Simulation summary

DFT (r2SCAN) gives a neutral Fe vacancy (VFe) in tetragonal Pt<sub>8</sub>Fe [I4/mmm] a change of the net moment by a vacancy of -6.48 μB. r2SCAN+U predicts that MnSi2O5 [C2/c] has a net moment of 0.00 μB per atom. r2SCAN+rVV10 gives rhombohedral V<sub>4</sub>Al<sub>3</sub>YO<sub>16</sub> [R-3] (no spin) a density of 3.64 g/cm³ and a cohesive energy of 6.20 eV/atom. hybrid DFT (HSE06) gives triclinic Na<sub>3</sub>KSiO<sub>4</sub> [P-1] a calculated band gap of 5.13 eV.